Simulation summary

Zr at the (11-21)[1-100] symmetric tilt grain boundary in hcp Ru, substituting for Ru 0.7 Å from the boundary plane, one solute atom per 0.84 nm² by r2SCAN meta-GGA (remark: this method missed its lab check) => energy change on moving the solute from a substitutional site in bulk Ru to the segregation site -0.49 eV